Computed values

[DFT (r2SCAN)] Ti substituting for Al at the Σ5 (310)[001] symmetric tilt grain boundary in CsCl-type RuAl, substituting on the most open Al site, one solute atom per 0.84 nm² (remark: not checked against measurements): E_seg vs. substitutional solute in bulk RuAl (E_seg < 0: segregation favored) = 0.14 eV